{"compound": "Mg3Pd4Al", "space_group": "I4/mmm", "system": "neutral Al vacancy, 32-atom cell, from the pure elements", "method": "r²SCAN+D3(BJ)", "defect formation energy [eV]": 2.76}
{"compound": "Sn4As3S", "space_group": "Cmmm", "system": "neutral Sn-on-As antisite (site 1 of 2), 32-atom cell, from the pure elements", "method": "DFT-PBEsol", "defect formation energy [eV]": 0.69}
{"compound": "AuYSi", "space_group": "P6₃mc, no. 186", "system": "neutral vacant Au site (Va_Au), 24-atom cell, from the pure elements", "method": "DFT-r2SCAN", "defect formation energy [eV]": 2.08}
{"compound": "MgSc2Zn", "space_group": "P4mm", "system": "neutral Mg vacancy, 32-atom cell, from the pure elements", "method": "PET-OMat-S (machine-learned potential)", "defect formation energy [eV]": 1.48}
{"compound": "lutetium(III) fluoride", "space_group": "Pm3̄m, no. 221", "system": "neutral Lu interstitial (Luᵢ), 32-atom cell, Lu-rich", "method": "DFT-r2SCAN", "defect formation energy [eV]": 3.95}
{"compound": "Ga₃SiCN₃", "space_group": "Pm, no. 6", "system": "neutral Si interstitial (Siᵢ), 32-atom cell, from the pure elements", "method": "DFT-r2SCAN", "defect formation energy [eV]": 8.82}
{"compound": "AlGaAsSb", "space_group": "P3m1, no. 156", "system": "neutral As-on-Sb antisite (As_Sb), 36-atom cell, from the pure elements", "method": "DFT (LDA)", "remark": "doubtful: it includes the strain energy of another functional's geometry", "defect formation energy [eV]": -0.59}
{"compound": "hafnium germanate", "space_group": "P2₁2₁2, no. 18", "system": "neutral Ge-on-Hf antisite (Ge_Hf), 24-atom cell, from the pure elements", "method": "MACE-MPA-0+D3(BJ) (machine-learned potential)", "defect formation energy [eV]": 5.73}
{"compound": "Pt₃ZrSe₅Te₃", "space_group": "P3m1, no. 156", "system": "neutral vacant Se site (Va_Se) (site 3 of 5), 36-atom cell, from the pure elements", "method": "BEEF-vdW", "remark": "doubtful: it includes the strain energy of another functional's geometry", "defect formation energy [eV]": 1.43}
{"compound": "CrNb₄ZrC₆", "space_group": "P2/m, no. 10", "system": "neutral vacant C site (Va_C) (site 1 of 4), 24-atom cell, from the pure elements", "method": "DFT-HSE06", "remark": "not the ground state; doubtful: it includes the strain energy of another functional's geometry", "defect formation energy [eV]": 0.54}
{"compound": "Mg₅Ca₂As₃N₂", "space_group": "I4/mmm, no. 139", "system": "neutral vacant Ca site (Va_Ca), 24-atom cell, from the pure elements", "method": "DFT-PBEsol", "defect formation energy [eV]": 4.98}
{"compound": "Sr2ZrSnO6", "space_group": "C2/m", "system": "neutral Sr vacancy, 30-atom cell, from the pure elements", "method": "DFT-HSE06", "remark": "doubtful: it includes the strain energy of another functional's geometry", "defect formation energy [eV]": 10.58}
{"compound": "Pt₅Mg₂Sb", "space_group": "Pbam, no. 55", "system": "neutral vacant Sb site (Va_Sb), 32-atom cell, from the pure elements", "method": "MACE-MPA-0 (machine-learned potential)", "defect formation energy [eV]": 1.92}
{"compound": "Cr₄InAuS₈", "space_group": "F4̄3m, no. 216", "system": "neutral vacant Cr site (Va_Cr), 28-atom cell, from the pure elements", "method": "DFT (LDA)", "remark": "doubtful: it includes the strain energy of another functional's geometry", "defect formation energy [eV]": 2.62}
{"compound": "Al₂Ga₃N₂As₃", "space_group": "Cm, no. 8", "system": "neutral vacant Ga site (Va_Ga) (site 3 of 3), 40-atom cell, from the pure elements", "method": "DFT (LDA)", "remark": "doubtful: it includes the strain energy of another functional's geometry", "defect formation energy [eV]": 2.17}
{"compound": "CrF5", "space_group": "C2/c", "system": "neutral Cu interstitial, 36-atom cell, Cr-rich", "method": "rVV10", "defect formation energy [eV]": -2.86}